Task: estimate the DFT (PBEsol) result for rhombohedral Tl2PbMo2O8 [#166].
Answer: V/N 17.2 Å³ per atom

Q: What does DFT-LDA give for rhombohedral InGa6As6Sb [#160] (at 6 GPa)?
A: The V/N is 21.9 Å³ per atom.